Simulation summary

amorphous SiO2 film surface with an areal OH density of 4.1/nm², reaction O-[C4H12NSi]* + Zr(NMe2)4 → O-Zr(NMe2)3* + [C4H12NSi]NMe2 (Zr(NMe2)4 = tetrakis(dimethylamido)zirconium) at a full inhibitor layer of bis(dimethylamino)dimethylsilane (bound by SiMe2(NMe2)2 + H* → SiC4H12N* + C2H7N; 2.1 per nm²), less one molecule per cell,, 1.45 nm² surface unit cell / r2SCAN+rVV10 (remark: not checked against measurements; one patch of a glass that a learned potential made; the reference layer relaxed to a lower form; the slab has a lower form) / E_TS relative to the separated reactants 0.50 eV / E_a from the adsorbed state 1.28 eV / ΔE, separated reactants → adsorbed products -0.95 eV / overall energy change of reaction from isolated reactants to isolated products -0.38 eV